Calculations on orthorhombic Lu2Rh5B4 (Fmmm) with DFT-r2SCAN yield a unit-cell edge length a of 5.389 Å, a length of lattice vector b of 9.548 Å, a lattice parameter c of 11.27 Å, a mass density of 10.40 g cm⁻³ and an average nearest-neighbor distance of 2.268 Å.
With DFT-HSE06, we obtain for Rb3ScF6 (Fm-3m) a calculated band-gap energy of 8.19 eV.
Calculations on monoclinic HfTi2N3 (C2/m) (+1% biaxial strain in the (010) plane) with DFT-PBEsol yield an atomic volume of 10.2 Å3/atom.
With DFT-r2SCAN, we obtain for monoclinic ZnVO3 (C2/c) (no spin) an electronic density of states near the Fermi level (within about 0.4 eV) of 0.608 states/eV per atom and a relative energy vs. FM start of 314.3 meV per V atom.
Calculations on FeCo3Ru4Ni6 (Pm) with DFT-r2SCAN yield a mass density of 9.941 g cm⁻³, an average nearest-neighbor distance of 2.496 Å, a unit-cell edge length a of 4.428 Å, a length of lattice vector b of 2.580 Å, a lattice parameter c of 14.54 Å and an interaxial angle β in the conventional cell of 96.13 °.
Calculations on MgMoS4 (P2/c) with r2SCAN+rVV10 yield an electronic density of states near the Fermi level (within about 0.4 eV) of 0.191 states/eV per atom.
With DFT-HSE06, we obtain for orthorhombic Mg3MnO4 (Pmmm) (+1.6% biaxial strain in the (010) plane) a calculated band-gap energy of 3.71 eV.
With DFT-r2SCAN, we obtain for tetragonal AuAlGeSe4 (I-4) a second-order elastic constant C33 of 62.29 GPa, a second-order elastic constant C44 of 25.98 GPa, a ν_VRH of 0.283, a longitudinal wave velocity of the polycrystalline aggregate of 3.435 km s⁻¹, a transverse elastic wave velocity in the polycrystal of 1.889 km s⁻¹ and an elastic Debye temperature θD of 214.6 K.
With SevenNet-0+D3(BJ) (machine-learned potential), we obtain for MgHgGe2P4 (I-4) (+2.4% uniaxial strain along [001], other dimensions held) a strain energy of 2.888 meV atom⁻¹ and a σ (uniaxial, tension positive) of 1.736 GPa.
With PET-OMat-S (machine-learned potential), we obtain for trigonal AgAlS2 (P3m1) (-0.5% uniaxial strain along [11-20]) (remark: doubtful: this method may have relaxed the cell to another structure than the given one) a strain energy of -0.120 meV atom⁻¹ and a σ (uniaxial, tension positive) of -0.030 GPa.
Calculations on orthorhombic TiHf2VO8 (C222) with DFT-PBEsol yield a magnetic moment per atom of 0.08 μB/atom.
Calculations on orthorhombic MnPd3Au4 (Immm) with DFT-PBEsol yield a formation energy per atom of -0.14 eV per atom.